1. cubic yttrium oxide, Al dopant on an Y site ($\mathrm{Al_{Y}}$), charge +2, spin 1, on the Y site with 6 O at a mean 2.28 Å, about C2 symmetry, nucleus: Y with 6 O at 2.21 to 2.37 Å, 2.32 Å from the atom with the most spin, mean of 2 alike: PBEsol on HSE06 geometries (remark: the isotropic part lacks core polarization) isotropic part of the ⁸⁹Y hyperfine tensor 2.25 MHz, A$_{dip}$(⁸⁹Y) (A∥ = A$_{iso}$ + 2A_dip) -0.07 MHz